crystal; space group; theory; result
triclinic PbThMo10Re2Se4S12; P-1, triclinic; DFT-r2SCAN; theoretical band-gap energy 1.11 eV
tetragonal MgTlAs; P4/nmm, tetragonal; r2SCAN+rVV10; formation energy -0.40 eV atom⁻¹